DFT results

Q: What does r2SCAN+SOC give for neutral antisite As on the Ga sublattice ($\mathrm{As_{Ga}}$) (next to 1 As and 3 Sb) in In$_3$Ga$_3$AsSb$_5$ [Cm] (36-atom cell, from the pure elements) (remark: doubtful: it includes the strain energy of another functional's geometry)?
A: The defect formation energy is 1.63 eV.

Task: estimate the PET-OMat-S+D3(BJ) (machine-learned potential) result for the neutral Sc vacancy ($\mathrm{V_{Sc}}$) in ScTaO$_4$ [P2/m] (24-atom cell, from the pure elements).
Answer: defect formation energy 13.29 eV

Task: estimate the HSE06 result for the neutral Nb vacancy ($\mathrm{V_{Nb}}$) (12-fold site) in Nb$_6$FeAs$_2$ [P31m] (27-atom cell, from the pure elements) (remark: doubtful: it includes the strain energy of another functional's geometry).
Answer: defect formation energy 2.49 eV

Q: What does PBEsol give for the neutral Pd vacancy ($\mathrm{V_{Pd}}$) (site 1 of 5) in Mn$_3$Pd$_{12}$Sb [P4/mmm] (32-atom cell, from the pure elements)?
A: The defect formation energy is 1.75 eV.

Task: estimate the PET-MAD-S 1.6 (machine-learned potential) result for the neutral Au vacancy ($\mathrm{V_{Au}}$) (14-fold site) in BaAu$_8$Cu$_4$ [C2/m] (26-atom cell, from the pure elements).
Answer: defect formation energy 0.44 eV

Q: What does PET-OMAD-S (machine-learned potential) give for the neutral Ca vacancy ($\mathrm{V_{Ca}}$) (13-fold site) in Ca$_9$In$_4$N [P$\bar{1}$] (28-atom cell, from the pure elements)?
A: The defect formation energy is 1.47 eV.

Task: estimate the optB88-vdW result for the neutral Cd vacancy ($\mathrm{V_{Cd}}$) (site 3 of 5) in Cd$_5$ZnSe$_5$Te [Pmm2] (24-atom cell, from the pure elements) (remark: doubtful: it includes the strain energy of another functional's geometry).
Answer: defect formation energy 2.37 eV

Q: What does TM give for a neutral Sn vacancy in RhPtPdSn [Pmmm] (32-atom cell, from the pure elements) (remark: doubtful: it includes the strain energy of another functional's geometry)?
A: The defect formation energy is 4.50 eV.

Q: What does PBEsol give for a neutral In-on-Au antisite in Au3In [Pm-3m] (32-atom cell, Au-rich)?
A: The defect formation energy is 0.60 eV.

Q: What does r2SCAN give for a neutral Sr-on-Ca antisite in Sr2CaWN4 [Pmn21] (32-atom cell, from the pure elements)?
A: The defect formation energy is 0.28 eV.

Q: What does LDA give for a neutral Mg-on-Ca antisite in Ca2MgGa3Al4 [P-4m2] (30-atom cell, from the pure elements) (remark: doubtful: it includes the strain energy of another functional's geometry)?
A: The defect formation energy is 1.93 eV.

Task: estimate the r2SCAN result for a neutral Te-on-S antisite in Zn4SSeTe2 [I-4] (32-atom cell, from the pure elements).
Answer: defect formation energy 0.94 eV